- Cu2F7InV [Imma]: PBE+U formation energy from the elements -2.19 eV/atom